non-crystalline Si3N4 with 4.3 surface NH2 and 4.3 surface NH per square nanometer, reaction [C5H7O2]* + RuO4 → [C5H7O2]O2RuO2* at a full inhibitor layer of acetylacetone (enol) (bound by Hacac + NH2* → C5H7O2* + NH3; 3.4 per nm²), less one molecule per cell,, 1.16 nm² cell / HSE06-D3(BJ)//r²SCAN+rVV10 (remark: not checked against measurements; its edge-sharing tetrahedra may be unusually reactive; one patch of a glass that a learned potential made; the slab has a lower form) / final-state energy with products adsorbed, relative to reactants at infinite separation -2.46 eV
gas-phase reaction PtCl2 → PtCl + Cl / ωB97M-V//PBE0-D3(BJ) (remark: not checked against measurements; spin-orbit coupling is treated only roughly; the program warned about an electronic state) / BDE at 298 K 326.3 kJ mol⁻¹ / reaction free energy at 298 K and 1 bar 286 kJ mol⁻¹ / reaction free energy at 500 K and 1 bar 257 kJ mol⁻¹ / reaction free energy at 700 K and 1 bar 229 kJ mol⁻¹
β-Ga2O3 (C2/m) with substitutional Sc_Ga at a concentration of 1.6×10²¹ cm⁻³ (4.17% of Ga sites), periodic array of neutral dopants, site beside 6 O, at the undoped r2SCAN lattice, site symmetry m, no spin-orbit coupling / HSE06 on r²SCAN geometries (remark: not checked against measurements) / impurity scattering potential for electrons (rms matrix element times cell volume) at q = 0.67 Å⁻¹ and 1.21 eV from the conduction band edge 46 eV Å³
pristine W(110), reaction Hf(OtBu)4 → C16H35HfO4* + H* (by C-H scission; Hf(OtBu)4 = tetrakis(tert-butoxo)hafnium) at a full inhibitor layer of bis(dimethylamino)dimethylsilane (bound by SiMe2(NMe2)2 → SiC4H12N* + C2H6N*; 1.3 per nm²), less one molecule per cell,, 1.48 nm² cell, gas at 10 Pa / transition-state theory on rev-vdW-DF2//r²SCAN+rVV10 (remark: not checked against measurements; with estimated vibrations) / log10 of the rate constant of the reverse reaction in s⁻¹ at 250 °C 2.0 / log10 of the reactive sticking coefficient at 250 °C -10.2
the gas-phase dissociative ionization e⁻ + WCl3(NH2) → WCl2(NH2)⁺ + Cl + 2 e⁻ / PBE0-D3(BJ)//ωB97X-D3(BJ) (remark: not checked against measurements; a ground state's spin is unsure) / thermochemical onset at 0 K 11.40 eV
the gas-phase abstraction Ru(Me-amd)2(CO)2 + H → Ru(CH3NC(CH2)NCH3)(Me-amd)(CO)2 + H2, Me-amd: N,N'-dimethylacetamidinate / PBE0-D3(BJ)//ωB97X-D3(BJ) (remark: the same calculation in ωB97M-V missed its lab check on activation energies) / activation enthalpy ΔH‡ at 298 K for the doublet pathway from isolated reactants 16.3 kJ mol⁻¹
free-standing (110) film of 16 cation layers cut from zinc blende (F-43m) GaN, indexed on a 4.5 × 4.5 × 4.5 Å cell, bare / r²SCAN+rVV10 (remark: not checked against measurements) / mean cation q_Bader (cation layer 7 from the surface, two-face average) 1.61 e / mean cation q_Bader (cation layer 8 from the surface, two-face average) 1.61 e
non-crystalline Ta2O5 with 4.7 surface OH groups per square nanometer, reaction [C4H9O3P]H* + MoCl5 → [C4H9O3P]MoCl4* + HCl at a full inhibitor layer of butylphosphonic acid (bound by BuPO3H2 + OH* → PC4H10O3* + H2O; 4.7 per nm²), 1.27 nm² cell, gas at 10 Pa / transition-state theory on HSE06-D3(BJ)//r²SCAN+rVV10 (remark: not checked against measurements; an unconfirmed saddle; one patch of a glass that a learned potential made; the slab has a lower form; with estimated vibrations) / Arrhenius activation energy of the surface reaction starting from the adsorbed state at 400 °C 2.61 eV / base-10 logarithm of the unimolecular rate constant from the adsorbed state in s⁻¹ at 400 °C -6.7 / log10 of the reactive sticking coefficient at 400 °C -19.0
adsorbate-free wurtzite ZnO(10-10), reaction Zn* + SiCl4(g) → [1 Si in Zn's place, with 2 Cl adsorbed]* + ZnCl2(g) at a top Zn atom (originally bonded to 3 O), 1.34 nm² cell / HSE06-D3(BJ)//r²SCAN+rVV10 (remark: not checked against measurements) / reaction energy of the conversion -3.20 eV
ZnF2(110), ligand transfer F* + SiHCl(CH3)2 → Cl* + SiHF(CH3)2, which hands Cl to a top Zn atom (originally bonded to 5 F), 1.65 nm² cell / HSE06-D3(BJ)//r²SCAN+rVV10 (remark: not checked against measurements) / adsorption energy before reaction (negative if bound) -1.06 eV / reaction energy from the separated reactants to the separated products -0.50 eV / energy of the adsorbed products relative to the separated reactants, before desorption -1.02 eV / reaction energy of the product desorption step 0.53 eV / E_rxn for the most stable form of the surface found, isolated reactants to isolated products -0.60 eV
rutile (TiO2), chromium substituting for titanium / DD-RSH-CAM / nearest-neighbour distance d_NN of Cr (neighbour: O), charge +2 1.61 Å / Cr displacement from the ideal lattice site, charge state +2 0.29 Å / nearest-neighbour distance d_NN of Cr (neighbour: O), charge +1 1.60 Å / Cr displacement from the ideal lattice site, charge state +1 0.25 Å / nearest-neighbour distance d_NN of Cr (neighbour: O), charge 0 1.88 Å / Cr displacement from the ideal lattice site, charge state 0 0.01 Å
gas-phase reaction SiHMe(OEt)2 + HF → SiMeF(OEt)2 + H2 / ωB97M(2)//PBE0-D3(BJ) / reaction enthalpy at 298 K -151.2 kJ mol⁻¹